According to DFT-PBEsol, the band of the bend of OH bonded to Si and Zr (mixed with the Si-O stretch of OH bonded to Si; one mode per cell) at the reacting site before the step Zr-O-H* + Hf(NMe2)4 → Zr-O-Hf(NMe2)3* + HNMe2 (earlier: ZrCl4 binds at O-H and loses Cl as HCl, then H2O replaces the grafted group's Cl with OH, releasing HCl (three times)) on (101) surface of α-cristobalite SiO2 with 4.9 Q³ silanols/nm² (slab model with a cell area of 1.6 nm²) (remark: not checked against measurements; rough, from few k-points) has an infrared intensity per cell, sum of the two in-plane polarizations of 250 km/mol.

According to rev-vdW-DF2, the band of the Ga-O stretch of OH bonded to Ga (the lower in wavenumber of 2 such; one mode per cell) at the reacting site before the step O-H* + O-ZnEt* → (O)2Zn* + C2H6 (earlier: ZnEt2 binds at O-H and loses Et as C2H6) on amorphous InGaZnO4 surface with 6.9 OH groups per nm² (slab model with a cell area of 1.2 nm²) (remark: not checked against measurements; one small patch, and a learned potential made the glass) has an integrated IR absorption intensity per cell, polarised along the surface normal of 7.8 km/mol.

According to DFT-PBEsol, the band of the symmetric stretch of H bonded to Ru and Si (mixed with the antisymmetric stretch of H bonded to Ru and Si; one mode per cell) at the reacting site after the step Si-H* + Ru(EtCp)(dmpd) → Si-Ru(EtCp)* + Hdmpd (dmpd = 2,4-dimethylpentadienyl) on Si(100)-(2×1), with one H on each dimer atom (1.2 nm² cell) (remark: not checked against measurements; the product may have lower forms) has an integrated IR absorption intensity per cell, polarised along the surface normal of 5.2 km/mol.

According to r²SCAN+rVV10, the band of the antisymmetric N-C stretch of CH3 bonded to N (the lower in wavenumber of 2 such; one mode per cell) at the reacting site after the step SiMe2(NMe2)2 → SiMe2(NMe2)* + NMe2* on clean α-Al2O3(0001) surface (slab model with a cell area of 1.4 nm²) (remark: not checked against measurements; other bonds also changed, which the equation doesn't show; the product may have lower forms) has an integrated IR absorption intensity per cell, polarised along the surface normal of 0.0 km/mol.

At the DFT-PBEsol level, the band of the N-H stretch of weakly hydrogen-bonded NH bonded to two Si (one mode per cell) at the reacting site after the step N-H* + Hf(OMe)4 → N-Hf(OMe)3* + MeOH on β-Si3N4(0001) with NH2 and NH coverages of 6.0 and 6.0 nm⁻² (slab model with a cell area of 1.5 nm²) (remark: not checked against measurements; the product may have lower forms) shows an integrated IR absorption intensity per cell, polarised along the surface normal of 9.3 km/mol.

According to DFT-PBEsol, the band of the antisymmetric Hf-O stretch of O bonded to three Hf and Mo (mixed with the antisymmetric Mo-F stretch of F bonded to Hf and Mo; the lower in wavenumber of 2 such; one mode per cell) at the reacting site after the step O-H* + MoF6 → O-MoF5* + HF on hydroxyl-terminated monoclinic HfO2(-111) with 2.3 terminal and 2.3 bridged OH per nm² (slab model with a cell area of 1.3 nm²) (remark: not checked against measurements; other bonds also changed, which the equation doesn't show; the product may have lower forms; less sure, as it couples to atoms that were held) has an integrated IR absorption intensity per cell, polarised along the surface normal of 0.6 km/mol.

At the rev-vdW-DF2 level, the band of the rock of NH2 bonded to Al (mixed with the wag of NH2 bonded to Al; the higher in wavenumber of 2 such; one mode per cell) at the reacting site after the step N-H* + HfCl4 → N-HfCl3* + HCl on AlN(10-10) slab with a single H adsorbed on every top-layer N and a single NH2 on every top-layer Al (slab model with a cell area of 0.9 nm²) (remark: not checked against measurements; the product may have lower forms) shows an integrated IR absorption intensity per cell, polarised along the surface normal of 0.7 km/mol.

According to rev-vdW-DF2, the band of the Ir-C stretch of CH2 bonded to C and Ir (one mode per cell) at the reacting site before the step ZnEt* → Zn* + Et* (earlier: ZnEt2 dissociates at its bond to Et) on bare iridium (111) substrate (slab model with a cell area of 1.0 nm²) (remark: not checked against measurements) has an integrated IR absorption intensity per cell, polarised along the surface normal of 0.2 km/mol.

According to r²SCAN+rVV10, the band of the in-plane vibration of H bonded to three Mo (the lower in wavenumber of 2 such; one mode per cell) at the reacting site after the step NH3 → NH2* + H* (NH3 dissociates at a bond to H) on θ_O = 0.5 ML on Mo(110), threefold hollow sites, (2×1) (slab model with a cell area of 1.1 nm²) (remark: not checked against measurements; the product may have lower forms) has an integrated IR absorption intensity per cell, polarised along the surface normal of 0.2 km/mol.

At the r²SCAN+rVV10 level, the band of the antisymmetric Ru-N stretch of NH2 bonded to two Ru (2 modes per cell) at the reacting site after the step N2H4 → NH2* + NH2* (N2H4 dissociates at its N-N bond) on bare Ru(0001) (1.0 nm² cell) (remark: not checked against measurements; the product may have lower forms) shows an integrated IR absorption intensity per cell, polarised along the surface normal of 0.0 km/mol.

According to r²SCAN+rVV10, the band of the Ge-O stretch of O bonded to Ge and Mo (one mode per cell) at the reacting site after the step MoO2Cl* → MoO2* + Cl* (earlier: MoO2Cl2 dissociates at its bond to Cl) on clean germanium (100) surface with p(2×2) dimer buckling (slab model with a cell area of 1.3 nm²) (remark: not checked against measurements; the product may have lower forms) has an integrated IR absorption intensity per cell, polarised along the surface normal of 13 km/mol.

According to DFT-PBEsol, the band of the bend of GeH bonded to Ge and two Si (2 modes per cell) at the reacting site before the step Si-H* + Hf(NEtMe)4 → Si-Hf(NEtMe)3* + HNEtMe on H-saturated Si0.5Ge0.5(100)-(2×1) with one H per dimerized surface atom (slab model with a cell area of 1.2 nm²) (remark: not checked against measurements; one random arrangement of the alloy) has an integrated IR absorption intensity per cell, polarised along the surface normal of 0.2 km/mol.

According to DFT-PBEsol, the band of the bend of OH bonded to Si (9 modes per cell) at the reacting site before the step O-H* + MoO2Cl2 → O-MoO2Cl* + HCl on 4H-SiC(0001), with one OH on each top Si atom (1.0 nm² cell) (remark: not checked against measurements; an idealized termination; rough, from few k-points) has an infrared intensity per cell, sum of the two in-plane polarizations of 1500 km/mol.

According to DFT-PBEsol, the band of the antisymmetric deformation of CH3 bonded to N (mixed with the umbrella of CH3 bonded to N; the lower in wavenumber of 2 such; 2 modes per cell) at the reacting site after the step SiMe3(NMe2) → SiMe3* + NMe2* on GaN(10-10), clean surface (slab model with a cell area of 1.0 nm²) (remark: not checked against measurements; the product may have lower forms; rough, from few k-points) has an infrared intensity per cell, sum of the two in-plane polarizations of 18 km/mol.

At the DFT-PBEsol level, the band of the antisymmetric Si-C stretch of CH3 bonded to Si (mixed with the rock of CH3 bonded to Si; N-Si stretch of Si bonded to three C and N; the higher in wavenumber of 2 such; one mode per cell) at the reacting site after the step SiMe3Cl → SiMe3* + Cl* on TiN(100), clean surface (slab model with a cell area of 1.2 nm²) (remark: not checked against measurements; the product may have lower forms) shows an integrated IR absorption intensity per cell, polarised along the surface normal of 1.7 km/mol.